DFT results

Compound & System & Theory & Remark & Result \\
\hline
SiI$_{2}$OCH(CH$_{2}$N(CH$_{3}$)$_{2}$)(CH$_{3}$)* → SiIOCH(CH$_{2}$N(CH$_{3}$)$_{2}$)(CH$_{3}$)* + I* on the Si-terminated NiSi$_{2}$(111) surface & - & optB88-vdW//rev-vdW-DF2 & the same calculation in rev-vdW-DF2 missed its lab check & activation energy (E$_{a}$) relative to the adsorbed reactant state 0.55 eV \\
dissociation step *CH$_{3}$C(C)(CH$_{3}$)NH$_{2}$ → *CH$_{3}$C(CH$_{3}$)NH$_{2}$ + *C on the (111) facet of Rh & - & rev-vdW-DF2 & this method missed its lab check; the barrier may be too low, as DFT didn't follow the whole path & activation energy (E$_{a}$) relative to the adsorbed reactant state 1.11 eV \\
surface reaction HCN_ads → CN_ads + H_ads on Al$_{3}$Sc(111), Al/Sc termination & - & optB88-vdW//rev-vdW-DF2 & the same calculation in rev-vdW-DF2 missed its lab check & activation energy (E$_{a}$) relative to the adsorbed reactant state 1.11 eV; apparent activation barrier, referenced to the gas-phase reactant -0.69 eV \\
CH* → C* + H* on the Al-terminated (100) surface of RuAl & - & r2SCAN+rVV10//rev-vdW-DF2 & the same calculation in rev-vdW-DF2 missed its lab check; the barrier may be too low, as DFT didn't follow the whole path & activation energy (E$_{a}$) relative to the adsorbed reactant state 1.45 eV \\
the reaction CH3CCH* → CH3CC* + H* on Mo(110) & - & optB88-vdW//rev-vdW-DF2 & the same calculation in rev-vdW-DF2 missed its lab check & activation energy (E$_{a}$) relative to the adsorbed reactant state 1.12 eV; apparent activation barrier, referenced to the gas-phase reactant -2.76 eV \\
splitting of branched (star) C4* into C* and CCC* on Al$_{3}$Ti(110) terminated by Al atoms & star-C4: three bare carbon atoms around a fourth & optB88-vdW//rev-vdW-DF2 & the same calculation in rev-vdW-DF2 missed its lab check & activation energy (E$_{a}$) relative to the adsorbed reactant state 0.97 eV \\
dissociation step *CC(O)CHCO → *OCCHCO + *C on the (10-11) facet of Ru & - & RPBE//rev-vdW-DF2 & - & activation energy (E$_{a}$) relative to the adsorbed reactant state 0.49 eV \\
reaction Al(CH3CH(CH2)CH3)2(iPr-amd)* → Al(CH3CH(CH2)CH3)(iPr-amd)* + CH3CH(CH2)CH3* on Al/Ni-terminated NiAl(110) & iPr-amd: N,N'-diisopropylacetamidinate & rev-vdW-DF2 & this method missed its lab check & activation energy (E$_{a}$) relative to the adsorbed reactant state 0.97 eV; apparent activation barrier, referenced to the gas-phase reactant -0.14 eV \\
surface reaction PH$_{3}$_ads → PH$_{2}$_ads + H_ads on RhAl(110), Al/Rh termination & - & RPBE//rev-vdW-DF2 & the saddle is mainly another motion than the bond's breaking & activation energy (E$_{a}$) relative to the adsorbed reactant state 0.22 eV; apparent activation barrier, referenced to the gas-phase reactant -0.88 eV \\
bond scission of adsorbed CHCO that gives CHC* and O* on tungsten (110) & - & RPBE//rev-vdW-DF2 & - & activation energy (E$_{a}$) relative to the adsorbed reactant state 0.91 eV \\
surface decomposition of SiClF$_{2}$* to SiF$_{2}$* + Cl* on the Si termination of TaSi$_{2}$(10-12) & - & RPBE//rev-vdW-DF2 & - & activation energy (E$_{a}$) relative to the adsorbed reactant state 0.45 eV \\
reaction CoCl* → Co* + Cl* on Co/Si-terminated CoSi(100) precovered with 15.4 Si per nm² & slab cell with a surface area of 1.17 nm² & RPBE//rev-vdW-DF2 & the surface itself rearranges; the layer rearranges into a higher form than its reference, and a lower one may exist; the top lies below the separated reactants or products & activation energy (E$_{a}$) relative to the adsorbed reactant state -0.18 eV; activation energy of the reverse reaction from the separately adsorbed products 1.05 eV; ΔE$_{TS}$ relative to the clean surface (gas-phase reference for both) -1.29 eV \\
CCHCO* → CHC* + CO* on Ni(111) & - & optB88-vdW//rev-vdW-DF2 & the same calculation in rev-vdW-DF2 missed its lab check & activation energy (E$_{a}$) relative to the adsorbed reactant state 0.50 eV \\
bond scission of adsorbed CH$_{3}$N that gives CH$_{3}$* and N* on copper (111) & - & rev-vdW-DF2 & this method missed its lab check & activation energy (E$_{a}$) relative to the adsorbed reactant state 2.13 eV \\
surface decomposition of C$_{2}$H$_{6}$* to C$_{2}$H$_{5}$* + H* on the Si termination of NbSi$_{2}$(10-12) & - & RPBE//rev-vdW-DF2 & the reactant is unbound in this method, so this means little & activation energy (E$_{a}$) relative to the adsorbed reactant state 1.41 eV \\
reaction Ir(EtCp)(cod)* → Ir(cod)* + (EtCp)* on Ir(111) & cod: 1,5-cyclooctadiene & r2SCAN+rVV10//rev-vdW-DF2 & the same calculation in rev-vdW-DF2 missed its lab check; the saddle is mainly another motion than the bond's breaking & activation energy (E$_{a}$) relative to the adsorbed reactant state 0.89 eV; apparent activation barrier, referenced to the gas-phase reactant -0.77 eV \\